Simulation summary

Calculations on the (11-20) surface of Ca3N2 [P-3m1] (5.8 Å film) with r²SCAN+rVV10 yield a valence band maximum below the vacuum level of 3.02 eV.
With sX-LDA, we obtain for the (110) surface of orthorhombic CdHg₂Se₂Te [Cmc2₁, orthorhombic] (film thickness 19.8 Å) a valence band maximum below the vacuum level of 5.87 eV.
With rSCAN, we obtain for the (100) surface of monoclinic MgSbSe₂I [C2/m, monoclinic] (film thickness 19.8 Å) a valence band maximum below the vacuum level of 5.70 eV.
With HSE06, we obtain for the (010) surface of monoclinic ordered In₀.₆Ga₀.₄As₀.₈Sb₀.₂ [Cm, monoclinic] (film thickness 4.2 Å) a valence band maximum below the vacuum level of 5.47 eV.